First-principles data

With r2SCAN+rVV10, we obtain for calcium uranate (R-3m, rhombohedral) a ΔEf of -3.52 eV per atom. Measurements on it find a formation enthalpy of -478.4 kcal/mol (298 K).
Calculations on GaAl₃O₆ (gallium aluminum oxide) (R3, rhombohedral) with r2SCAN+rVV10 yield a magnetic moment of 0.00 μB/atom.